Calculated properties

We ran BLYP on the (11-20) surface of Ru2CoNi2Al3 (R3m) (6.1 Å film) and found that its work function Φ is 4.21 eV.